Calculated properties

Ti3Ni3GeSi2 (space group P-62m), (10-10) surface, 10.5 Å film; MACE-MPA-0 (machine-learned potential); E_surf 2.59 J m⁻²
SnBa₃O (space group Imma); CAM-B3LYP; theoretical largest spacing between adjacent energy levels near the Fermi level 2.050 eV; theoretical occupied-unoccupied gap 2.050 eV
SnGe₂Se₆ (space group C2/c); PBEsol+D3(BJ) (remark: doubtful); harmonic average of the effective mass of holes over crystal directions 1.205 m_0
ZnCd₂SeTe₂ (space group P3m1), substitutional S on the Te site (site 3 of 4), 1 of 16 replaced; HISS; theoretical largest spacing between adjacent energy levels near the Fermi level 1.341 eV; theoretical occupied-unoccupied gap 1.341 eV
CdP₂ (cadmium diphosphide) (space group Pna2₁), substitutional Te on the P site (site 2 of 2), 1 of 16 replaced; SevenNet-0+D3(BJ) (machine-learned potential); substitution energy 0.55 eV
AgYBaTe₃ (space group Cmcm), substitutional As on the Te site (3-fold site), 1 of 18 replaced; r2SCAN+D3(BJ)+SOC (remark: doubtful: it includes the strain energy of another functional's geometry); substitution energy 1.55 eV
GaFe₂AgTe₄ (space group I-42m), substitutional Rh on the Fe site, 1 of 8 replaced; HSE06; theoretical largest spacing between adjacent energy levels near the Fermi level 1.198 eV; theoretical occupied-unoccupied gap 1.198 eV; total magnetic moment per cell 1 Bohr magnetons; max. atomic spin moment ms 3.596 Bohr magnetons
Co (space group P6/mmm), (10-11) surface, 9.8 Å film; PBEsol+SOC; E_surf 2.66 J m⁻² [experimental value: Co (phase not stated): mean surface energy = 2.282 J/m² (high temperature, printed temperature unit doubtful)]